{"compound": "AlMgSc6", "space_group": "P4/mmm, No. 123", "method": "DFT-r2SCAN", "interband ε2 (0.5 eV)": 64, "interband ε2 (0.75 eV)": 50, "interband ε2 (1 eV)": 34, "interband ε2 (1.25 eV)": 27, "interband ε2 (1.5 eV)": 22, "interband ε2 (2 eV)": 13}
{"compound": "Ga2GeNb5", "space_group": "I4/mcm, No. 140", "method": "DFT-r2SCAN", "interband ε2 (0.5 eV)": 53, "interband ε2 (0.75 eV)": 39, "interband ε2 (1 eV)": 36, "interband ε2 (1.25 eV)": 35, "interband ε2 (1.5 eV)": 26, "interband ε2 (2 eV)": 21}
{"compound": "KCuTeSe3", "space_group": "P21/m", "method": "r²SCAN+rVV10", "interband ε2 (3 eV)": 13, "interband ε2 (5 eV)": 4.3}
{"compound": "PdPt5Y4", "space_group": "C2/m, No. 12", "method": "DFT-r2SCAN", "interband ε2 (3 eV)": 15, "interband ε2 (5 eV)": 6.9}
{"compound": "Mg5Pd2Sn2", "space_group": "Cmce, No. 64", "method": "DFT-r2SCAN", "interband ε2 (0.5 eV)": 102, "interband ε2 (0.75 eV)": 76, "interband ε2 (1 eV)": 51, "interband ε2 (1.25 eV)": 34, "interband ε2 (1.5 eV)": 27, "interband ε2 (2 eV)": 15}
{"compound": "Ge3InMg4Sr2", "space_group": "P-4m2, No. 115", "method": "DFT-r2SCAN", "interband ε2 (3 eV)": 21, "interband ε2 (5 eV)": 5.5}
{"compound": "BaCu5Si2", "space_group": "Immm, No. 71", "method": "DFT-r2SCAN", "interband ε2 (3 eV)": 11, "interband ε2 (5 eV)": 6.0}
{"compound": "Fe3Sb", "space_group": "Fm-3m, No. 225", "method": "DFT-r2SCAN", "interband ε2 (3 eV)": 14, "interband ε2 (5 eV)": 6.4}
{"compound": "Sc3Rh4Si4", "space_group": "Immm", "method": "DFT-r2SCAN", "interband ε2 (3 eV)": 15, "interband ε2 (5 eV)": 8.1}
{"compound": "Cr4RuW", "space_group": "F-43m, No. 216", "method": "DFT-r2SCAN", "interband ε2 (0.5 eV)": 119, "interband ε2 (0.75 eV)": 71, "interband ε2 (1 eV)": 49, "interband ε2 (1.25 eV)": 51, "interband ε2 (1.5 eV)": 59, "interband ε2 (2 eV)": 40}
{"compound": "NiTiY", "space_group": "P4/nmm, No. 129", "method": "DFT-r2SCAN", "interband ε2 (0.5 eV)": 34, "interband ε2 (0.75 eV)": 17, "interband ε2 (1 eV)": 21, "interband ε2 (1.25 eV)": 25, "interband ε2 (1.5 eV)": 24, "interband ε2 (2 eV)": 17}
{"compound": "NbTa2W5", "space_group": "I4/mmm, No. 139", "method": "DFT-r2SCAN", "interband ε2 (0.5 eV)": 52, "interband ε2 (0.75 eV)": 32, "interband ε2 (1 eV)": 25, "interband ε2 (1.25 eV)": 26, "interband ε2 (1.5 eV)": 28, "interband ε2 (2 eV)": 18}
{"compound": "Mg5Ag3", "space_group": "I4/mcm", "method": "DFT-r2SCAN", "interband ε2 (0.5 eV)": 94, "interband ε2 (0.75 eV)": 89, "interband ε2 (1 eV)": 90, "interband ε2 (1.25 eV)": 66, "interband ε2 (1.5 eV)": 49, "interband ε2 (2 eV)": 17}
{"compound": "Ce6Mg23Sn", "space_group": "Fm-3m, No. 225", "method": "DFT-r2SCAN", "interband ε2 (0.5 eV)": 100, "interband ε2 (0.75 eV)": 73, "interband ε2 (1 eV)": 43, "interband ε2 (1.25 eV)": 33, "interband ε2 (1.5 eV)": 23, "interband ε2 (2 eV)": 18}
{"compound": "InPd6Sb2", "space_group": "P-62m, No. 189", "method": "DFT-r2SCAN", "interband ε2 (3 eV)": 9.4, "interband ε2 (5 eV)": 6.7}
{"compound": "Pt2RuTa", "space_group": "P4/mmm, No. 123", "method": "DFT-r2SCAN", "interband ε2 (3 eV)": 28, "interband ε2 (5 eV)": 12}